Simulation summary

K₂AlH₅ in P4/mmm was studied in evGW0@r2SCAN, where its calculated minimum direct band gap equals 5.545 eV.
Cs₂PdH₄ in I4/mmm was studied in HSE12s, where its calculated minimum direct band gap equals 3.867 eV.